When O-site F (F_O) (next to 2 Sb) in TaSbO5 (space group Pm, monoclinic) (site fraction 1/20) is calculated with revPBE (remark: doubtful: it includes the strain energy of another functional's geometry), the substitution energy is -1.83 eV.

We ran PET-OMat-S (machine-learned potential) on Sn-site Sb (Sb_Sn) in TiSnSe4 (space group P2/m, monoclinic) (site fraction 1/4) (remark: doubtful: it includes the strain energy of another functional's geometry) and found that its substitution energy is 0.32 eV.

We ran GGA-PBEsol on Ag substituting for Cd in CdAs2 (space group I4122) (1 in 8) and found that its substitution energy is 0.93 eV.

We ran GGA-PBE on N-site Cl (Cl_N) (next to 4 Ta and 2 W) in TaWN2 (space group Pmm2, orthorhombic) (site fraction 1/16) (remark: doubtful: it includes the strain energy of another functional's geometry) and found that its substitution energy is 6.01 eV.

We ran PBE+D3(BJ) on Ga-site Si (Si_Ga) (next to 1 As and 3 Sb) in Ga2Al3As4Sb (space group Cm, monoclinic) (site fraction 1/6) (remark: doubtful: it includes the strain energy of another functional's geometry) and found that its substitution energy is 1.14 eV.

We ran PW91 on Nb substituting for Ti in Sr3ZrTi2O9 (space group P-3) (1 in 6) (remark: doubtful: it includes the strain energy of another functional's geometry) and found that its substitution energy is 1.85 eV.

We ran r²SCAN on Ta-site Mo (Mo_Ta) in TaNbCo6 (space group Fm-3m, cubic) (site fraction 1/4) and found that its substitution energy is 0.91 eV.

We ran revPBE on Ge-site Sb (Sb_Ge) in SnGeSiN4 (space group Imma, orthorhombic) (site fraction 1/4) (remark: doubtful: it includes the strain energy of another functional's geometry) and found that its substitution energy is 2.53 eV.